Calculated properties

compound; space group; functional; DOS effective mass md* of the conduction band [m_0]; 300 K effective density of conduction-band states NC [per cm³]; energy separation between the two lowest conduction bands [eV]; hole effective mass mh* [m_0]; hole DOS mass mdh [m_0]; effective DOS Nv (T = 300 K) [per cm³]
tetragonal Na3RuH7; P4_2/mnm; r²SCAN; 1.5; 4.6e+19; 0.34; 31; 27; 3.5e+21